First-principles data

Sr2MgPd4Al3 [P-4m2] / r2SCAN meta-GGA / resistivity–mean free path product along the worst axis: 22.6 ×10⁻¹⁶ Ω m²
yttrium sulfide YS₂ [P2₁/c] / r2SCAN meta-GGA / elastic stiffness C44: 62.9 GPa / elastic stiffness C55: 37.9 GPa / elastic stiffness C66: 42.3 GPa / elastic stiffness C15: 0.0 GPa / elastic stiffness C25: 3.6 GPa / elastic stiffness C35: 8.0 GPa
Ta7Mo [R-3m] / r2SCAN meta-GGA / real part ε_1 of the complex permittivity for 633 nm light: -2.5 / imaginary relative permittivity (2nk) at 633 nm: 12
LaSe₂Br₂ [P-1] / r2SCAN+rVV10 shifted to the HSE06 gap / n (λ = 589 nm, E at 39° to b): 2.32 / refractive index at 589 nm in a direction 26° from the a axis: 2.66 / n (λ = 589 nm, E at 66° to b): 3.42
W5Cr [Cmmm] / r2SCAN meta-GGA / reflectivity at 450 nm: 56 % / reflectivity at 550 nm: 55 % / reflectivity at 633 nm: 55 % / reflectivity at 650 nm: 55 %
barium niobium arsenide Ba₄NbAs₄ [P4₂/nmc] / HSE06 hybrid DFT / magnitude of the largest Nb magnetic moment within atomic spheres: 0.22 μB
CrTa2Se6 [C2/m] / r2SCAN+rVV10 / NN Ta–Se separation: 2.50 Å / NN Cr–Se separation: 2.53 Å
CaCo3Si2 [P6/mmm] / r2SCAN meta-GGA / magnetization M: 0.0 μB per atom
lithium gallium aluminum oxide Li₄GaAl₃O₈ [R-3m] / r2SCAN meta-GGA / number of electrons in occupied 2p states per O atom: 5.2 / occupied O 2p band centre relative to the VBM: -2.16 eV
Ca-Au-Sn compound Ca₃Au₃Sn₂ [Cmcm] / r2SCAN meta-GGA / electronic density of states N(E_F) with SO coupling: 0.55 per eV per atom
Mg-Pt-Zn compound MgPt₆Zn [P4/mmm] / r2SCAN meta-GGA / heat of formation: -0.5 eV atom⁻¹
thallium chromium protactinium selenide Tl₃Cr₂PaSe₆ [C2/m] / r2SCAN+rVV10 / computed E_g (with SOC): 0.00 eV